Compound	Symmetry	Case	Method	Calculated bandgap energy [eV]
WMo	Cmme	(001)-plane biaxial strain: +1.5%	GGA-PBE	0.00